Computed values

The Cr(i)–Au(Si) center in diamond cubic elemental silicon (charge 0, spin 3/2, about C3v symmetry, nucleus: Au with 4 Si at 2.32 to 2.50 Å and 1 Cr at 2.61 Å, part of the defect, 2.61 Å from the atom with the most spin) was studied in r²SCAN on HSE06 geometries (remark: transition-metal guests' couplings missed their lab check; may be spin-contaminated; sensitive to the k-mesh; the orbital term is left out, and may be large), where its isotropic part of the ¹⁹⁷Au hyperfine tensor equals 26.2 MHz and its ¹⁹⁷Au anisotropic hyperfine coupling b (A_∥ = a + 2b) equals 2.89 MHz.
The point defect Au(Ga) in 3C-gallium monophosphide (charge -1, spin 1/2, about Cs symmetry, nucleus: Au with 4 P at 2.40 to 2.42 Å, part of the defect, 2.42 Å from the atom with the most spin) was studied in r²SCAN on HSE06 geometries (remark: transition-metal guests' couplings missed their lab check; the orbital term is left out, and may be large), where its isotropic part of the ¹⁹⁷Au hyperfine tensor equals -37.6 MHz and its ¹⁹⁷Au anisotropic hyperfine coupling b (A_∥ = a + 2b) equals 14.0 MHz.